Compound & Space group & System & Theory & Result \\
\hline
monoclinic Au$_{3}$BiTe$_{4}$ & No. 12 & constrained to the Ag$_{3}$BiTe$_{4}$ lattice & PBEsol & electronic density of states near the Fermi level (within about 0.2 eV) 0.360 states/eV per atom \\
tetragonal BaO$_{8}$Sb$_{5}$ & No. 83 & - & r2SCAN-L & electronic density of states near the Fermi level (within about 0.4 eV) 0.180 states/eV per atom \\